B–S pair (neutral atoms, isolated), lowest electronic state found, the interaction energy over the bare nuclei's repulsion | scalar-relativistic r2SCAN (remark: not checked against measurements) | screening function at an interatomic distance of 0.3 Å 0.229 | screening function at an interatomic distance of 0.35 Å 0.187 | screening function at an interatomic distance of 0.4 Å 0.152 | screening function at an interatomic distance of 0.45 Å 0.125 | screening function at an interatomic distance of 0.5 Å 0.103 | screening function at an interatomic distance of 0.6 Å 0.0739
amorphous oxide of Ga and Zn in the atomic ratio 1:1, O atom (bonded to 2 Ga and 1 Zn; 3.28 Å from the defect) at an O vacancy holding one H (charge -1; as H on metal; the missing O was bonded to 3 Ga; nearest metals Ga at 1.8 Å, Ga at 1.9 Å, Ga at 2.3 Å, Zn at 3.1 Å and Zn at 3.2 Å) | r²SCAN (remark: such values missed their lab check; a learned potential made the glass; metals trap two of the electrons, and in HSE06 such forms are almost never as stable as charge +1) | ¹⁷O quadrupolar coupling constant C_Q 4.72 MHz | electric-field-gradient (EFG) asymmetry η 0.73
the gas-phase reaction Ru(iPr-fmd)2 → Ru(iPr-fmd) + iPr-fmd, iPr-fmd: N,N'-diisopropylformamidinato | a collision-limit estimate on ωB97M-V//PBE0-D3(BJ) (remark: not checked against measurements; a ground state's spin is unsure) | log10(k∞,max/s⁻¹) at 200 °C -24.8 | log10(k∞,max/s⁻¹) at 300 °C -16.6 | log10(k∞,max/s⁻¹) at 400 °C -10.9
Ti(0001) with adsorbed N$_2$O and no other surface species or termination layer, coverage 0.84 per nm², intact | rev-vdW-DF2 (remark: the same calculation in r2SCAN+rVV10 missed its lab check; the program warned about an electronic state; at best metastable, as a reacted form is lower in r2SCAN+rVV10) | adsorption energy E$_{ads}$ (negative = exothermic) -4.80 eV
amorphous SiO2 with 4.1 OH per nm², reaction O-H* + Hf(NMe2)4 → O-Hf(NMe2)3* + HNMe2 (Hf(NMe2)4 = tetrakis(dimethylamido)hafnium) at a full inhibitor layer of benzotriazole (bound by benzotriazole + OH* → C6H4N3* + H2O; 2.1 per nm²), 1.45 nm² cell | r2SCAN+rVV10 (remark: not checked against measurements; one patch of a glass that a learned potential made; the slab has a lower form) | E$_{TS}$ relative to the separated reactants -0.41 eV | surface reaction barrier starting from the adsorbed state 0.45 eV | energy change of reaction from isolated reactants to adsorbed products -2.09 eV | ΔE, separated reactants → separated products -1.42 eV
amorphous phase of In-Ga-Zn-O with 1:4:1 cation stoichiometry, In atom (neighbours O at 2.09, 2.11, 2.13, 2.17 and 2.22 Å; nearest metal Ga at 3.08 Å; 2.53 Å from the defect) at an O vacancy (charge +1; the missing O was bonded to 1 In and 3 Ga; nearest metals Ga at 1.8 Å, Ga at 2.1 Å, Ga at 2.5 Å, In at 2.5 Å and Ga at 3.2 Å) | HSE06 on r2SCAN geometries (remark: not checked against measurements; a learned potential made the glass; this method's Ga and In couplings were 30 to 70% too small in two measured radicals; the isotropic part lacks core polarization; this form is never the stable one in HSE06) | ¹¹⁵In Fermi contact hyperfine coupling 21.9 MHz | ¹¹⁵In hyperfine interaction along the principal axis of weakest coupling 20.9 MHz | ¹¹⁵In hyperfine coupling tensor principal component (intermediate in magnitude) 21.6 MHz | principal hyperfine parameter A$_{ii}$ of ¹¹⁵In (largest in magnitude) 23.3 MHz
amorphous In-Ga oxide (In:Ga = 3:1), Ga atom (bonded to 5 O at 1.86 to 2.04 Å), defect-free, quenched sample 1 | HSE06 on r2SCAN geometries (remark: such values missed their lab check; a learned potential made the glass) | NQCC C_Q for Ga-71 10.6 MHz
amorphous oxide of Ga and Zn in the atomic ratio 1:5, Zn atom (bonded to 4 O; 3.43 Å from the defect) at interstitial H (charge -1; as H on metal; nearest metals Zn at 1.7 Å, Zn at 2.0 Å, Zn at 2.2 Å, Zn at 3.0 Å and Ga at 3.2 Å) | HSE06 on r2SCAN geometries (remark: such values missed their lab check; a learned potential made the glass; usually not the lowest form at this charge) | ⁶⁷Zn quadrupolar coupling constant C_Q 20.5 MHz
reaction MoO2(acac)2* → MoO2(acac)* + acac* on Mo(111), acac: acetylacetonate | optB88-vdW//rev-vdW-DF2 (remark: this method puts whole depositions too far uphill) | energy change of the surface reaction, each species adsorbed on its own -1.28 eV
lanthanum replacing hafnium paired with a vacancy of oxygen at the 180-degree domain wall on (010) in polar orthorhombic (Pca21) Hf$_{0.5}$Zr$_{0.5}$O$_2$, with the tetragonal pattern kept and the polar layers in register, cations ordered in planes that alternate along c, charge +1, defect at (0, 0, 0) and (0.25, -0.25, -0.25) of the non-polar parent's cell, 3-fold O site, one defect per 53 Å² of wall, wall moving with oxygen staying in its cation tetrahedron | r2SCAN on r2SCAN+rVV10 geometries (remark: not checked against measurements) | energy barrier for moving the defect-free domain wall over the same wall area 0.158 eV
amorphous In-Ga-Zn oxide (In:Ga:Zn = 1:3:6), Zn atom (neighbours O at 1.88, 1.92 and 2.03 Å; H at 1.72 Å; nearest metal Zn at 2.69 Å; 1.72 Å from the defect) at an O vacancy holding two H (charge +1; as two H on metals; the missing O was bonded to 4 Zn; nearest metals Zn at 1.8 Å, Zn at 2.1 Å, Zn at 2.5 Å, Zn at 2.8 Å and Ga at 3.4 Å) | LAK on r2SCAN geometries (remark: a learned potential made the glass; the structure isn't a minimum in HSE06; this form is never the stable one in HSE06) | l = 0 component of the spin population in the atom's PAW augmentation sphere -0.005 electrons | on-site p spin magnetisation within the PAW radius 0.004 electrons | l = 2 spin population in the atom's PAW augmentation sphere 0.031 electrons
B-substituted wurtzite GaN (4.17% cation-site substitution), (0001) film at +3% biaxial strain, one quasi-random Ga46B2N48 cell | PBEsol (remark: the same calculation in HSE06 missed its lab check) | calculated band gap (counting any defect levels) 1.65 eV
Pt-Al compound PtAl in P2$_1$3, freestanding 1.03-nm-thick (110)-oriented thin film, 18 atomic layers, both faces Al-terminated and cut 0.65 Å above the next Al/Pt layer, 300 K, current along [1-10] | PBEsol on rescaled r2SCAN geometries (remark: not checked against measurements) | width-normalized ballistic conductance at ΔE$_F$ = -0.2 eV 6.00 G₀/nm | width-normalized ballistic conductance at ΔE$_F$ = -0.1 eV 5.77 G₀/nm | width-normalized ballistic conductance at ΔE$_F$ = +0.1 eV 5.02 G₀/nm | width-normalized ballistic conductance at ΔE$_F$ = +0.2 eV 4.90 G₀/nm
amorphous Si3N4 with 4.3 NH2 and 4.3 NH per nm², reaction PhSH → SPh* + H* (by S-H scission, opening one of the surface's Si-N bonds; PhSH = benzenethiol), 1.16 nm² cell, gas at 10 Pa | transition-state theory on HSE06-D3(BJ)//r2SCAN+rVV10 (remark: r2SCAN+rVV10 missed its lab check on sticking probabilities; a lower path may exist; its edge-sharing tetrahedra may be unusually reactive; one patch of a glass that a learned potential made; the product can fall back, so it assumes a further step that takes 1 s; the slab has a lower form; with estimated vibrations) | log10(r$_{net}$ / s⁻¹) per site at 150 °C, competing reactions neglected -5.5 | log10(r$_{net}$ / s⁻¹) per site at 250 °C, competing reactions neglected -7.1 | log10(r$_{net}$ / s⁻¹) per site at 350 °C, competing reactions neglected -8.2 | log10(r$_{net}$ / s⁻¹) per site at 450 °C, competing reactions neglected -9.1
aqueous cleavage of the Si-C bond of SiF-CH2 at a corner of the cage Si4(CH2)6, whose other corners bear H (a cluster model of SiC) by water, 3 further explicit waters, in pure water, associative path | LC-ωPBE-D3(BJ)/SMD//B3LYP-D4 (remark: this method missed its lab check; the change with temperature is unreliable) | log10(k$_{Eyring}$/s⁻¹) per bond at 80 °C in pure water -17.5 | log10(k$_{Eyring}$/s⁻¹) per bond at 160 °C in pure water -13.2
bare NiO(100) surface, reaction Ni* + 2 Hacnac(g) → Ni vacancy holding 2 H + Ni(acnac)2(g) (acnac = 4-iminopent-2-en-2-olate) at a top Ni atom (originally bonded to 5 O), 1.38 nm² cell | ωB97M-V//r2SCAN+rVV10 (remark: r2SCAN+rVV10 missed its lab check on which materials etch) | energy change of the overall reaction per etched atom 0.09 eV
reaction in water in which HO$_2$⁻ retains its O–O bond while cleaving the Ti–O bond of a Ti(OH)$_3$-OTi(OH)$_3$ cluster used to model TiO$_2$, 3 further explicit waters, etchant at 1 mol/L, an alternative to the lowest path found, a path on which the metal first binds the new group | ωB97M-V/SMD//B3LYP-D4 (remark: this method missed its lab check; the metal has fewer neighbors than in many solids, so may react far more easily than its film; the metal may hold too few waters; ωB97M-V's barriers on metals are below measured ones; forms with a further bridge, which can be much lower, were left out) | ΔG‡ at 25 °C (maximum rise in G from the reactants or any prior minimum) 51.5 kJ/mol
Si(100)-2×1:H, with a single H on every dimer atom, reaction SiHCl3 → SiHCl2* + Cl* (opening one of the surface's Si-Si bonds), 1.18 nm² cell | optB88-vdW//r2SCAN+rVV10 (remark: r2SCAN+rVV10 missed its lab check on barriers; a lower path may exist) | surface reaction barrier starting from the adsorbed state 2.31 eV | E$_{TS}$ relative to the separated reactants 1.89 eV
interstitially incorporated Cu in amorphous La$_2$O$_3$, mean over cells' lowest sites | r2SCAN+rVV10 on r2SCAN geometries (remark: not checked against measurements; a learned potential made the glass; a charge between them is left out, as it didn't stay on the guest) | (+/-) CTL above the VBM 2.85 eV
single Ru atom on suspended single-layer 1H-WSe$_2$ with one V_Se in the top face | rev-vdW-DF2 on r2SCAN+rVV10 geometries (remark: not checked against measurements; from below, a trap on the path costs more to leave; assumes that the spin changes freely) | activation energy for passing through the sheet from above, starting from the landing site 3.20 eV | crossing barrier from the lower face to the upper face, with the landed adatom as initial state 0.63 eV
bare amorphous InGaZnO$_4$ substrate, N atom (bonded to 2 C and Hf) of intact adsorbed HfCp(NMe2)3, coverage 0.86 per nm² | r2SCAN+rVV10 (remark: one small patch, and a learned potential made the glass) | smallest bonded N–C distance 1.45 Å | length of the longest nitrogen–carbon bond 1.46 Å | N-Hf bond distance 2.08 Å | vertical position with respect to the top non-H surface atom prior to adsorption 1.6 Å
the reaction SiClF* → SiF* + Cl* on Si-terminated tetragonal MoSi2(112) | harmonic transition-state theory on r2SCAN+rVV10//rev-vdW-DF2 (remark: the same calculation in rev-vdW-DF2 missed its lab check on barriers) | 200 °C forward rate constant, log10(k/s⁻¹) 8.4 | 300 °C forward rate constant, log10(k/s⁻¹) 9.1 | 400 °C forward rate constant, log10(k/s⁻¹) 9.6
(21$\bar{3}$1) twin grain boundary in AlB$_2$-structure TiB$_2$ | PBEsol (remark: not checked against measurements) | grain boundary energy 2.968 J m⁻²
amorphous oxide of In and Ga in the atomic ratio 1:2, Ga atom (bonded to 5 O; to 6 O without the defect; 3.67 Å from the defect) at an O vacancy (charge +2; the missing O was bonded to 2 In and 1 Ga; nearest metals Ga at 2.1 Å, In at 2.4 Å, In at 2.7 Å, Ga at 3.0 Å and Ga at 3.4 Å) | r²SCAN (remark: such values missed their lab check; a learned potential made the glass) | NQCC C_Q for Ga-71 -22.6 MHz | electric-field-gradient (EFG) asymmetry η 0.21